Calculated properties

SiBr2Cl/Si-terminated Mo3Si(110) with an O precoverage of 11.8 nm⁻², slab area 1.35 × 10⁻¹⁴ cm² per cell; rev-vdW-DF2 (remark: the surface itself rearranges; the layer rearranges into a higher form than its reference, and a lower one may exist; the layer has a lower arrangement that the search missed); nearest-neighbour Si_ads–Mo_surf distance: 2.44 Å; nearest-neighbour Br_ads–Si_surf distance: 2.40 Å; length of the Cl–Si bond in the adsorbed state: 2.07 Å; longest Si-Br bond length in the adsorbate: 2.62 Å
SiH2CH3 adsorbed on Si-terminated tetragonal MoSi2(112) precovered with 19.4 Mo per nm², 1.24 nm² cell; rev-vdW-DF2 (remark: the surface itself rearranges; the layer rearranges into a lower form than its reference; an adsorbed state may be short-lived); nearest-neighbour Si_ads–Mo_surf distance: 2.56 Å; nearest-neighbour H_ads–Mo_surf distance: 1.82 Å; length of the C–H bond in the adsorbed state: 1.10 Å; length of the C–Si bond in the adsorbed state: 1.89 Å; longest Si-H bond length in the adsorbate: 1.76 Å